Computed values

- the reaction SiHN(C(CH3)(NCH3))(CH3)* → Me-amd* + SiH* on Ir(111), Me-amd: N,N'-dimethylacetamidinate: RPBE//rev-vdW-DF2 forward activation barrier from the adsorbed reactant 0.21 eV
- m-hafnia, molybdenum dopant on a hafnium site (MoHf), in its lowest form at each charge: DD-r2SCAN (remark: not checked against measurements) Ω$_{rel}$ for q = +1 with E$_{F}$ at the valence-band maximum -5.2 Å³, relaxation volume in charge state +1 with the Fermi level at the conduction band minimum -4.0 Å³
- Au 3-mer on clean Ge(100) reconstructed p(2×2) with buckled dimers, lowest form found, unreacted with the surface: r2SCAN+rVV10 (remark: this method missed its lab check; may include a change of the surface itself; rests on an intact structure that is metastable against reacting with the surface) per-atom dissociation energy of the supported cluster into isolated adatoms 0.16 eV, ΔE for detaching one adatom to infinite separation on the surface 0.30 eV, E$_{form}$ per atom (vs. bulk metal) 0.52 eV, average energy per atom needed to remove all atoms of the cluster from the surface to vacuum as free atoms 3.30 eV
- amorphous In-Ga oxide (In:Ga = 3:1), O atom (neighbours In at 2.01 Å (which has 4 O), In at 2.08 Å (6 O), In at 2.11 Å (5 O)), defect-free, quenched sample 2, 1 eV broadening, energy scale calibrated to ZnO's measured peak: LAK with a full core hole on r2SCAN geometries (remark: not checked against measurements; a learned potential made the glass) O K-edge absorption cross section at the 1st of 5 peaks 0.97 Mb, σ$_{peak}$ (O K-edge, 2nd of 5 peaks) 0.59 Mb, absolute height of the 3rd of 5 oxygen K-edge absorption peaks 0.52 Mb, absolute height of the 4th of 5 oxygen K-edge XAS peaks 0.47 Mb, absolute height of the 5th of 5 oxygen K-edge XAS peaks 0.44 Mb
- amorphous InGaZnO4 of low density (5.24 g/cm³), Ga atom (bonded to 4 O; 2.96 Å from the defect) at an O vacancy holding one H (charge +1; as H on metal; the missing O was bonded to 2 In and 1 Ga; nearest metals In at 2.0 Å, Ga at 2.0 Å, In at 2.1 Å, Ga at 3.0 Å and In at 3.5 Å): LAK on r2SCAN geometries (remark: such values missed their lab check; a learned potential made the glass) ⁷¹Ga QCC (C_Q) 15.7 MHz
- vacuum-separated ZrO$_{2}$ (001) slab containing 4 cation planes and constructed from the non-centrosymmetric orthorhombic structure (space group Pca2_1), polar axis c, with 2 H2O taken up on each face and 1 × (H⁺ taken off on the positive face and H⁺ added on the negative face) per 27 Å² cell: HSE06 on r2SCAN+rVV10 geometries (remark: this method missed its lab check; sensitive to the arrangement of H; the k-mesh can miss a band edge) IE from the bulk valence band edge (P⁺ face) 6.86 eV, depth of the bulk valence band maximum below the vacuum level of the negative polar face 6.39 eV
- (101) surface of α-cristobalite SiO$_{2}$ with a single-silanol density of 4.9 nm⁻², Si atom (in C4H12NSi; bonded to 2 H and N, and to O of the surface) of the adsorbed product of the step O-H* + SiH2(NHtBu)2 → O-SiH2(NHtBu)* + tBuNH2, coverage 0.61 per nm²: HSE06 ΔSCF on r2SCAN+rVV10 geometries (remark: not checked against measurements; the product may have lower forms) core-level Si 2p3/2 binding-energy shift (relative to Si bonded to 2 H and 2 N in gaseous SiH2(NHtBu)2) 1.12 eV
- clean Ru(0001), O atom (in C9H10O3Ru; bonded to C) of reacted tricarbonyl(2,3-dimethylbutadiene)ruthenium (split into C8H10O2Ru (on Ru) and CO (on Ru)), coverage 0.99 per nm²: r2SCAN ΔSCF on r2SCAN+rVV10 geometries (remark: not checked against measurements; other products may be lower) initial-state part of the O 1s shift (relative to O bonded to C in gaseous Ru(dmbd)(CO)3, after adding the adsorbate-free surface's work function) 0.50 eV
- bixbyite indium(III) oxide, fluorine dopant on an oxygen site neighboring a carbon dopant on an oxygen site (FO–CO), charge +1, atom: In with 4 O at 2.16 to 2.26 Å, 1 C at 2.20 Å and 1 F at 2.44 Å, 2.2 Å from the defect: HSE06 ΔSCF on r2SCAN geometries (remark: such values missed their lab check, which had only other elements) In 3d BE shift referenced to the same crystallographic site in the pristine host 0.05 eV, In 3d core-level shift with respect to the site-averaged pristine bulk value 0.00 eV
- Sr$_{2}$TiO$_{4}$ in the Ruddlesden-Popper structure, (001) film at +0.5% biaxial strain, space group I4/mmm, the ideal Ruddlesden-Popper cell's axes a ≤ b, single domain at 0 K and fixed strain: r2SCAN+rVV10 with PBEsol's Born charges and ε∞ (remark: this method missed its lab check) out-of-plane differential permittivity averaged over fields from −1 to +1 MV/cm 18.6, P(1 MV/cm) − P(0) along the film normal 1.56 μC/cm², out-of-plane W$_{st}$ at 1 MV/cm 0.79 J/cm³
- Pd(111) single-crystal surface: PBEsol mean d-band energy of surface-layer Pd relative to the Fermi energy -1.79 eV
- Rh in place of one Sc atom 4.9 Å below the Al/Sc-terminated Al3Sc(111) surface: rev-vdW-DF2 height of Rh relative to the top atomic plane of the clean surface -4.53 Å, off-center displacement of Rh 0.62 Å, shortest Rh–Al distance 2.52 Å, partial charge on Rh from Bader analysis -2.43 e, Δr$_{max}$ (host atoms) 0.16 Å
- rock-salt magnesium oxide, niobium dopant on a magnesium site (NbMg), charge +3, no free-carrier scattering, 1e20 defects/cm³: r2SCAN + T-matrix and Boltzmann transport (remark: this method missed its lab check on dopants that give free carriers) average phonon-defect scattering rate at 2 THz due to the mass difference only 1.0 ns⁻¹, average phonon-defect scattering rate at 3 THz due to the mass difference only 9.5 ns⁻¹, average phonon-defect scattering rate at 4 THz due to the mass difference only 100 ns⁻¹, average phonon-defect scattering rate at 6 THz due to the mass difference only 100 ns⁻¹, average phonon-defect scattering rate at 8 THz due to the mass difference only 31 ns⁻¹, average phonon-defect scattering rate at 12 THz due to the mass difference only 20 ns⁻¹
- Mo((CH$_{3}$)$_{3}$CN) adsorbed on Si-terminated Mo$_{5}$Si$_{3}$(110): rev-vdW-DF2 (remark: this method missed its lab check) ΔE$_{form}$ (ref. Mo(s), CH$_{4}$(g), NH$_{3}$(g), H$_{2}$(g)) 2.66 eV
- perovskite SrTiO3 with 1 Sr vacancy and 1 O vacancy in 8 formula units, lowest arrangement found, stress-free, space group Cm, pseudocubic axes a ≤ b ≤ c: r2SCAN+rVV10 (remark: not checked against measurements; functionals disagree on whether it's polar; omits the quantum motion that keeps real SrTiO3 non-polar; includes local shifts around the defects) polar displacement parallel to a averaged over titanium sites 0.063 Å, average polar shift of Ti in the b direction 0.063 Å, average polar displacement of Ti along c 0.026 Å
- hafnon (hafnium silicate), hydrogen interstitial neighboring an oxygen-site vacancy ($\mathrm{H_{i}}$–$\mathrm{V_{O}}$), in its lowest form at each charge: HSE06 (remark: the supercell may bias an open shell's anisotropy; a doubtful electronic state; not checked against measurements) change in defect formation energy at -1.5% volumetric strain under hydrostatic deformation, charge state -2, Fermi level at the VBM 35 meV, change in defect formation energy at +1.5% volumetric strain under hydrostatic deformation, charge state -2, Fermi level at the VBM -65 meV, formation energy at -2% (001) biaxial strain relative to the unstrained crystal, charge state -2, Fermi level at the valence band maximum -142 meV, formation energy at +2% (001) biaxial strain relative to the unstrained crystal, charge state -2, Fermi level at the valence band maximum -40 meV, strain-induced shift in formation energy for the lowest-energy defect orientation, uniaxial stress along [100], -1% strain, q = -2, E$_{F}$ = E$_{VBM}$ -68 meV, strain-induced shift in formation energy for the lowest-energy defect orientation, uniaxial stress along [100], +1% strain, q = -2, E$_{F}$ = E$_{VBM}$ -33 meV
- bare TiN(100) versus amorphous SiO2 with 4.1 OH per nm², initial uptake of tetrakis(dimethylamido)molybdenum with no inhibitor, precursor at 10 Pa: transition-state theory on rev-vdW-DF2//r2SCAN+rVV10 (no better than guessing on published processes) (remark: this method missed its lab check on sticking probabilities; first steps on ideal surfaces, not a film's selectivity; one patch of a glass that a learned potential made; the slab has a lower form; this approach missed its lab check on selectivity; uptake on SiO2 may be too high; uptake on TiN(100) may be too high) log10 of the uptake rate on TiN(100) over that on SiO$_{2}$ at 150 °C 0.0, log10 of the uptake rate on TiN(100) over that on SiO$_{2}$ at 250 °C 0.0, log10 of the uptake rate on TiN(100) over that on SiO$_{2}$ at 350 °C 0.0
- In$_{2}$O$_{3}$ (Ia-3) doped with tin to 9.5×10²⁰ cm⁻³ (3.12% of the indium sites), periodic array of neutral dopants, site beside 6 O, at the undoped r2SCAN lattice, site symmetry -3, no spin-orbit coupling: LAK on r2SCAN geometries (remark: not checked against measurements; another form is close in energy, and other methods may prefer it) electron Fermi energy (E$_{F}$ − E$_{c}$) with the donors replaced by host atoms and their electrons compensated by jellium 1.174 eV
- zinc-blende aluminum arsenide (F$\bar{4}$3m), zinc dopant on an aluminum site (ZnAl), charge -1: PBEsol direction-independent on-site spring constant k of zinc 6.7 eV/Å²
- gaseous Si(CF3)Cl3, name: trichloro(trifluoromethyl)silane: binary-encounter-Bethe (BEB) theory on Hartree-Fock orbitals with an ωB97M-V threshold (remark: not checked against measurements) maximum total electron ionization cross section σ$_{max}$ 14.4 Å², energy of the electron-impact ionisation cross-section maximum 88 eV
- wurtzite AlN with Ca on 16.7% of the cation sites and Ti on 16.7% of the cation sites, (0001) film at +2% biaxial strain, one quasi-random Al32Ca8Ti8N48 cell: PBEsol (remark: the same calculation in r2SCAN+rVV10 missed its lab check) electromechanical coupling factor kt² 16.3 %
- formation of Ti(N(CH$_{3}$)$_{2}$)2Cl* and AlClI$_{3}$* from Ti(N(CH$_{3}$)$_{2}$)2Cl$_{2}$* and AlI$_{3}$* on the Al termination of γ-TiAl(110): harmonic transition-state theory on RPBE//rev-vdW-DF2 (remark: a bond is so stretched that an adsorbate may be little more than its pieces; only an estimate, as no saddle converged; a reactant or product has no intact minimum) log10(k$_{rev}$/s⁻¹) at 300 °C, per site at unit coverages 5.9
- clean Mo(110), reaction MoO2Cl2 → MoO2Cl* + Cl* at a full inhibitor layer of 1-hexyne (bound by BuCCH → C6H9* + ½ H2; 5.9 per nm²), 1.54 nm² cell: r2SCAN+rVV10 (remark: not checked against measurements; the inhibitors move aside, over an unknown barrier) E(adsorbed products) − E(separated reactants) -0.23 eV
- L12 NbRh$_{3}$, r2SCAN structure: PBEsol + Boltzmann transport with a constant mean free path (remark: the same calculation in r2SCAN missed its lab check) ordinary Hall coefficient R$_{0}$ in the weak-field limit at 295 K (negative for electron-like carriers) 0.955 ×10⁻¹⁰ m³/C
- Li-Al co-doped wurtzite ZnO with 4.17% Li and 4.17% Al on the cation sites, stress-free, one quasi-random Zn44Li2Al2O48 cell, single domain: r2SCAN (remark: not checked against measurements) elastic tensor component C$_{11}$ 204 GPa, elastic tensor component C$_{12}$ 121 GPa, elastic tensor component C$_{13}$ 105 GPa, elastic tensor component C$_{33}$ 213 GPa, elastic tensor component C$_{44}$ 39 GPa
- gaseous CoMe(CO), name: carbonyl(methyl)cobalt: binary-encounter-Bethe (BEB) theory on Hartree-Fock orbitals with an ωB97M-V threshold (remark: not checked against measurements; Hartree-Fock's electronic state may differ from DFT's) maximum total electron ionization cross section σ$_{max}$ 8.46 Å², energy of the electron-impact ionisation cross-section maximum 88 eV
- aqueous HF + H$_{3}$O⁺ etch step on an oxidized Ti nitride surface (cluster Ti(OH)$_{3}$-NH$_{2}$, Ti-N bond broken), 3 further explicit waters, etchant at 1 mol/L, its parts already together, a path on which the metal first binds the new group: ωB97M-V/SMD//B3LYP-D4 (remark: this method missed its lab check; the metal has fewer neighbors than in many solids, so may react far more easily than its film; the metal may hold too few waters; ωB97M-V's barriers on metals are below measured ones) free energy of activation ΔG$_{act}$ (25 °C, max. rise from reactants or any prior minimum) 43.3 kJ/mol, log10 of the Eyring rate constant per bond (s⁻¹) at 25 °C and 1 M preassociated etchant 5.2
- isolated neutral Se–Cs atom pair, lowest electronic state found, relative to the separate atoms: scalar-relativistic ωB97M-V (remark: not checked against measurements) interaction potential at an internuclear distance of 2.2 Å 0.567 eV, interaction potential at an internuclear distance of 2.4 Å -1.215 eV, interaction potential at an internuclear distance of 2.6 Å -2.108 eV
- gas-phase reaction [Sn(OH)4]2 → 2 Sn(OH)4: r2SCAN-D4//PBE0-D3(BJ) (remark: not checked against measurements) enthalpy change of dissociation at 298 K 133.4 kJ/mol
- wurtzite ZnO with Mg on 33.3% of the cation sites, (0001) film at +1% biaxial strain, one quasi-random Zn32Mg16O48 cell: r2SCAN+rVV10 mean basal-plane Born effective charge of Zn (⊥ c) 2.03 e, average Born effective charge of Zn, ∥ c 2.06 e, mean basal-plane Born effective charge of Mg (⊥ c) 1.89 e, average Born effective charge of Mg, ∥ c 1.98 e, mean basal-plane Born effective charge of O (⊥ c) -1.98 e, average Born effective charge of O, ∥ c -2.03 e
- C-doped GaAs (F-43m, 6.25% of As sites substituted, 1.4×10²¹ cm⁻³), periodic array of neutral dopants, at the undoped r2SCAN lattice, no spin-orbit coupling: TASK on r2SCAN geometries (remark: the same calculation in HSE06 missed its lab check) computed bandgap shift upon doping, measured between the host-like band edges -0.269 eV
- clean Si(100)-p(2×2) with buckled dimers, one impact of a neutral 5 eV H atom, incident along the normal, aimed at a point 0.1 Å from the highest Si atom, on a line that passes 0.10 Å from Si at the top and 1.82 Å from Si 1.4 Å below the top, slab at 0 K, depths below the host's highest atom, negative above it: r2SCAN molecular dynamics (remark: one trajectory, not a mean) kinetic energy of the impinging particle at a simulation time of 10.5 fs 5.77 eV, kinetic energy of the impinging particle at a simulation time of 12.5 fs 4.42 eV, kinetic energy of the impinging particle at a simulation time of 14.7 fs 4.10 eV